DFT results

DFT-r2SCAN gives an In atom (bonded to 5 O; to 6 O without the defect; 3.56 Å from the defect) at an O vacancy holding two H (charge 0; as two H on metals; the missing O was bonded to 1 In, 2 Ga and 1 Zn; nearest metals Ga at 1.7 Å, Zn at 1.8 Å, In at 2.2 Å, Ga at 3.1 Å and In at 3.7 Å) in amorphous multicomponent oxide with In, Ga and Zn cations in a mole ratio of 2:1:1 (remark: not checked against measurements; a learned potential made the glass; with the core hole its sign may differ) an initial-state In 1s core-level binding energy shift relative to the In average in the defect-free film of 0.22 eV and an In 1s binding energy shift in the initial-state approximation, relative to the same atom without the defect of 0.00 eV.
TASK predicts that an oxygen vacancy with N added, close to the interface between SiO2 and Si(001) (model 3) (1.8 angstroms inside the SiO2 (amorphous) from interface 1) (remark: one site in one model; shallow levels aren't counted; includes a wider rearrangement of the stack; the defect moves or rebonds away from this site; its depth differs with its charge) has an energetically favored charge state with EF at the VBM of silicon of 1 e and an equilibrium defect charge for the Fermi level at EC of Si of -1 e.